Calculated properties

[PBEsol] Ca2Li2PAs [P-6m2]: K_0 = 50 GPa
[PBEsol] ZnAu2Y3 [P4/mmm]: K_0 = 84 GPa